Calculated properties

In the lab, MnNiF6 (R-3) shows a saturation moment per atom of 0.569 μB (LiSbF6 type, 4.2 K, magnetization vs 1/H). According to LDA+U, MnNiF6 [R-3] has a magnetization M of 0.6 Bohr magnetons per atom.
At the MS-PBEl level, tetragonal Cs2MnI5Br [I4mm, tetragonal] shows a magnetization M of 0.3 Bohr magnetons per atom.
At the HSE level, trigonal TiTa2V3N6 [P3m1, trigonal] (on the lattice of TiTa2Nb3N6) shows a magnetization M of 0.1 Bohr magnetons per atom.
According to AM05, tetragonal YCo2P2 [I4/mmm, tetragonal] (-0.8% biaxial strain in the (100) plane) has a magnetization M of 0.2 Bohr magnetons per atom.
According to WC, rhombohedral Mn3HgS2Se2 [R3m, rhombohedral] (remark: not the ground state) has a magnetization M of 1.9 Bohr magnetons per atom.
According to r²SCAN, orthorhombic MgVO3 [Cmcm, orthorhombic] (-0.8% biaxial strain in the (100) plane) has a magnetization M of 0.2 Bohr magnetons per atom.
According to PBEsol+U, YCrF6 [R-3] has a magnetization M of 0.4 Bohr magnetons per atom.
According to r²SCAN, rhombohedral PbIrF6 [R-3, rhombohedral] has a magnetization M of 0.1 Bohr magnetons per atom.